1. Al2AgCuSc4 in P4/mmm: MACE-MPA-0 (machine-learned potential) heat of formation -0.3 eV/atom
2. magnesium thioaluminate in Fd-3m: GGA-PBEsol heat of formation -1.2 eV/atom
3. SiGe in Pm: PBE+D2 (remark: doubtful: it includes the strain energy of another functional's geometry) heat of formation 0.0 eV/atom
4. PtMnFe2B4 in Pm: MACE-MPA-0 (machine-learned potential) heat of formation -0.2 eV/atom
5. GaIn3As4 in R3m: MACE-MPA-0 (machine-learned potential) heat of formation -0.3 eV/atom
6. Sc2NbCo5B2 in P4/mbm: GGA-PBE heat of formation -0.5 eV/atom
7. NbTaC2 in P-6m2: PET-OMAD-S (machine-learned potential) heat of formation -0.4 eV/atom
8. FeC2N2O2 in C2/m: r2SCAN+rVV10 (remark: doubtful: it includes the strain energy of another functional's geometry) heat of formation -0.5 eV/atom
9. AlGa5N5Sb in P3m1: PET-OMat-S (machine-learned potential) heat of formation -0.5 eV/atom
10. Ag5In3O4 in Pm: GGA-PBEsol heat of formation -0.4 eV/atom
11. WHfO5 in I4mm: GGA-PBE heat of formation -2.6 eV/atom
12. CuMo3WTa in R3m: GGA-PBEsol (remark: doubtful: it includes the strain energy of another functional's geometry) heat of formation 0.2 eV/atom